DFT results

r2SCAN with half a core hole gives an O atom (neighbours In at 2.08 Å (which has 5 O), In at 2.15 Å (5 O), In at 2.24 Å (6 O)) in amorphous ternary oxide containing indium and gallium in a mole ratio of 2 to 1 (defect-free, melt-quenched sample 4, broadened by 1 eV, energy scale aligned to the experimental peak of ZnO) (remark: not checked against measurements; a learned potential made the glass) a X-ray absorption cross-section σ at O K-edge peak 1 of 4 of 0.91 Mb, a peak absorption cross section at the oxygen K edge (2nd peak out of 4) of 0.88 Mb, an O K-edge absorption cross section at the 3rd of 4 peaks of 0.90 Mb and an O K-edge absorption cross section at the 4th of 4 peaks of 0.84 Mb.
r2SCAN with half a core hole gives the mean spectrum of 8 random O atoms in amorphous In-Ga-Zn oxide (In:Ga:Zn = 2:1:3) (defect-free, quenched sample 3, 1 eV broadening, energy scale calibrated to ZnO's measured peak) (remark: not checked against measurements; a learned potential made the glass) a X-ray absorption cross-section σ at O K-edge peak 1 of 2 of 1.01 Mb and a peak absorption cross section at the oxygen K edge (2nd peak out of 2) of 0.98 Mb.
r2SCAN with half a core hole gives an O atom (neighbours Ga at 1.83 Å (which has 4 O), Ga at 1.89 Å (6 O), Ga at 2.07 Å (5 O)) in amorphous Ga2O3 (defect-free, quenched sample 7, 1 eV broadening, energy scale calibrated to ZnO's measured peak) (remark: not checked against measurements; a learned potential made the glass) a X-ray absorption cross-section σ at O K-edge peak 1 of 3 of 1.03 Mb, a peak absorption cross section at the oxygen K edge (2nd peak out of 3) of 1.19 Mb and an O K-edge absorption cross section at the 3rd of 3 peaks of 0.46 Mb.
LAK with a full core hole on r2SCAN geometries gives an O atom (neighbours Zn at 1.96 Å (which has 4 O), In at 2.10 Å (6 O), Zn at 2.14 Å (4 O), In at 2.20 Å (6 O)) in amorphous InGaZnO4 generated with a cooling rate of 270 K/ps (defect-free, melt-quenched sample 6, broadened by 1 eV, energy scale aligned to the experimental peak of ZnO) (remark: not checked against measurements; a learned potential made the glass) a X-ray absorption cross-section σ at O K-edge peak 1 of 2 of 0.99 Mb and a peak absorption cross section at the oxygen K edge (2nd peak out of 2) of 0.98 Mb.
r2SCAN with half a core hole gives an O atom (neighbours Ga at 1.82 Å (which has 4 O), Zn at 1.94 Å (5 O), Ga at 1.97 Å (5 O)) in a-In–Ga–Zn–O with cation ratio In:Ga:Zn = 1:3:2 (defect-free, melt-quenched sample 5, broadened by 1 eV, energy scale aligned to the experimental peak of ZnO) (remark: not checked against measurements; a learned potential made the glass) a X-ray absorption cross-section σ at O K-edge peak 1 of 3 of 1.21 Mb, a peak absorption cross section at the oxygen K edge (2nd peak out of 3) of 0.87 Mb and an O K-edge absorption cross section at the 3rd of 3 peaks of 0.56 Mb.
r2SCAN with half a core hole gives an O atom (neighbours Ga at 1.83 Å (which has 4 O), Zn at 1.94 Å (4 O), Zn at 1.99 Å (4 O)) in amorphous ternary oxide containing gallium and zinc in a mole ratio of 1 to 1 (defect-free, melt-quenched sample 7, broadened by 1 eV, energy scale aligned to the experimental peak of ZnO) (remark: not checked against measurements; a learned potential made the glass) a X-ray absorption cross-section σ at O K-edge peak 1 of 3 of 1.12 Mb, a peak absorption cross section at the oxygen K edge (2nd peak out of 3) of 1.16 Mb and an O K-edge absorption cross section at the 3rd of 3 peaks of 0.65 Mb.
r2SCAN with a full core hole gives an O atom (neighbours Zn at 2.08 Å (which has 4 O), In at 2.15 Å (6 O), In at 2.18 Å (6 O), In at 2.23 Å (6 O); 2.7 Å from the defect) at an O vacancy (charge +2; the missing O was bonded to 1 Ga and 3 Zn; nearest metals Zn at 2.4 Å, Zn at 2.5 Å, Zn at 2.6 Å, Ga at 2.7 Å and In at 3.1 Å) in amorphous In-Ga-Zn oxide (In:Ga:Zn = 3:2:1) (1 eV broadening, energy scale calibrated to ZnO's measured peak) (remark: not checked against measurements; a learned potential made the glass) a X-ray absorption cross-section σ at O K-edge peak 1 of 3 of 1.23 Mb, a peak absorption cross section at the oxygen K edge (2nd peak out of 3) of 0.64 Mb and an O K-edge absorption cross section at the 3rd of 3 peaks of 0.67 Mb.
r2SCAN with half a core hole gives an O atom (neighbours Zn at 1.93 Å (which has 4 O), In at 2.15 Å (6 O), In at 2.17 Å (5 O), In at 2.22 Å (5 O)) in a-In–Ga–Zn–O with cation ratio In:Ga:Zn = 5:1:3 (defect-free, melt-quenched sample 2, broadened by 1 eV, energy scale aligned to the experimental peak of ZnO) (remark: not checked against measurements; a learned potential made the glass) a X-ray absorption cross-section σ at O K-edge peak 1 of 3 of 0.86 Mb, a peak absorption cross section at the oxygen K edge (2nd peak out of 3) of 0.95 Mb and an O K-edge absorption cross section at the 3rd of 3 peaks of 1.17 Mb.
LAK with a full core hole on r2SCAN geometries predicts that an O atom (neighbours Ga at 1.88 Å (which has 4 O), In at 2.12 Å (5 O), In at 2.24 Å (6 O), In at 2.65 Å (6 O)) in a-In–Ga–Zn–O with cation ratio In:Ga:Zn = 2:1:1 (defect-free, melt-quenched sample 6, broadened by 1 eV, energy scale aligned to the experimental peak of ZnO) (remark: not checked against measurements; a learned potential made the glass) has a X-ray absorption cross-section σ at O K-edge peak 1 of 4 of 1.03 Mb, a peak absorption cross section at the oxygen K edge (2nd peak out of 4) of 0.91 Mb, an O K-edge absorption cross section at the 3rd of 4 peaks of 0.34 Mb and an O K-edge absorption cross section at the 4th of 4 peaks of 0.42 Mb.
LAK with a full core hole on r2SCAN geometries predicts that an O atom (neighbours Ga at 1.90 Å (which has 4 O), Zn at 1.97 Å (4 O), Zn at 2.03 Å (3 O), In at 2.17 Å (5 O); 2.61 Å from the defect) at an O vacancy (charge 0; the missing O was bonded to 1 Ga and 3 Zn; nearest metals Ga at 1.6 Å, Zn at 1.7 Å, Zn at 1.8 Å, Zn at 2.7 Å and Zn at 3.0 Å) in a-In–Ga–Zn–O with cation ratio In:Ga:Zn = 1:3:6 (convolved with a 1 eV broadening function, energies calibrated on the observed peak of ZnO) (remark: not checked against measurements; a learned potential made the glass) has a X-ray absorption cross-section σ at O K-edge peak 1 of 2 of 1.39 Mb and a peak absorption cross section at the oxygen K edge (2nd peak out of 2) of 0.69 Mb.
r2SCAN with a full core hole gives an O atom (of a hydroxyl; neighbours Ga at 1.90 Å (which has 4 O), Ga at 2.24 Å (5 O), Zn at 2.28 Å (4 O); H at 0.979 Å; 0.98 Å from the defect) at interstitial H (charge +1; as a hydroxyl; nearest metals Ga at 2.4 Å, Zn at 2.5 Å, Zn at 2.5 Å, Zn at 2.7 Å and Zn at 2.7 Å) in amorphous ternary oxide containing gallium and zinc in a mole ratio of 1 to 2 (convolved with a 1 eV broadening function, energies calibrated on the observed peak of ZnO) (remark: not checked against measurements; a learned potential made the glass; includes a lasting rearrangement of the glass) a maximum cross section σ_max of the sole O K-edge absorption peak of 1.62 Mb.
LAK with a full core hole on r2SCAN geometries predicts that an O atom (neighbours Ga at 1.84 Å (which has 4 O), Ga at 2.01 Å (4 O), Zn at 2.05 Å (5 O), Ga at 2.23 Å (5 O); 2.58 Å from the defect) at an O vacancy (charge +2; the missing O was bonded to 3 Ga; nearest metals Ga at 2.1 Å, Ga at 2.6 Å, Ga at 2.7 Å, Ga at 2.9 Å and Ga at 3.8 Å) in amorphous Ga-Zn oxide (Ga:Zn = 5:1) (1 eV broadening, energy scale calibrated to ZnO's measured peak) (remark: not checked against measurements; a learned potential made the glass; includes a lasting rearrangement of the glass) has a X-ray absorption cross-section σ at O K-edge peak 1 of 2 of 1.00 Mb and a peak absorption cross section at the oxygen K edge (2nd peak out of 2) of 0.83 Mb.